Simulation summary

Within RPBE//rev-vdW-DF2, the reaction Ir(Me-amd)(CO)2* + O* → Ir(CH3NC(CH3)NCH2)(CO)2* + OH* on Ir(111) (Me-amd: N,N'-dimethylacetamidinate) (remark: this method puts whole depositions too far uphill) is found to have a reaction energy (each species adsorbed separately) of 0.60 eV.